| crystal | space group | system | functional | remark | result |
|---|---|---|---|---|---|
| AgTlS | P4/nmm | - | WC | - | energy at which optical absorption first reaches 10 per micrometre 1.088 eV; reflectance at 589 nm 36.85 %; index of refraction at 589 nm 3.652; absorption index k at 589 nm 1.221; index of refraction at 193 nm 1.445; absorption index k at 193 nm 2.114 |
| W2C | Pbcn | - | PBEsol | - | atomic volume 12.3 Å³ per atom |
| NbTaNaLiSe6 | Cm | 1 + 1 superlattice | r2SCAN | - | average distance from Ta to its 4 nearest neighbors 2.409 Å; average distance from Nb to its 4 nearest neighbors 2.417 Å |
| Sn2Co4CuMn | P4/mmm | 1 + 1 superlattice | vdW-DF2 | doubtful: it relaxed to a cell whose proportions differ from the given one's by over 8% | average DOS within approximately ±0.4 eV of the Fermi level 1.099 states/eV per atom; spin polarisation of the electronic states near the Fermi level -14.46 %; maximum local spin moment 3.169 Bohr magnetons |
| Co4Ir2WMo | Cm | 2 + 2 superlattice | MACE-MPA-0 (machine-learned potential) | - | arithmetic mean of the Voigt and Reuss shear moduli 146.7 GPa; Young's modulus (Voigt–Reuss–Hill average) 375.9 GPa; Poisson's ratio (Voigt–Reuss–Hill average) 0.281; polycrystalline longitudinal elastic wave velocity v_l 5.740 km s⁻¹; v_t (polycrystal) 3.170 km s⁻¹; Debye characteristic temperature from elastic data 449.6 K |
| BaCuAs | P63/mmc | - | r2SCAN | - | formation enthalpy -0.91 eV/atom |
| GaAlZnV | I-4m2 | 1 + 1 superlattice | MS-PBEl | doubtful: it includes the strain energy of another functional's geometry | formation enthalpy -0.18 eV/atom |
| Fe2Mn2NbTa | Imm2 | 1 + 1 superlattice | LDA | - | average DOS within approximately ±0.4 eV of the Fermi level 1.418 states/eV per atom |
| SnGaIr2 | P-6m2 | - | vdW-DF-cx | doubtful: it includes the strain energy of another functional's geometry | formation enthalpy -0.06 eV/atom |
| Ga2SbAs | P3m1 | 2 + 2 superlattice | r2SCAN | - | D_calc 5.409 g/cm3; ⟨d_NN⟩ 2.523 Å; lattice constant a 4.165 Å; cell parameter along the c axis 13.74 Å; average distance from As to its 4 nearest neighbors 2.510 Å; average distance from Sb to its 4 nearest neighbors 2.611 Å |
| NbTaSe2S2 | Pm | 2 + 2 superlattice | r2SCAN+D3(BJ) | - | formation enthalpy -1.09 eV/atom |
| TaNbWAl | P4/mmm | 4 + 4 superlattice | r2SCAN | - | formation enthalpy -0.15 eV/atom |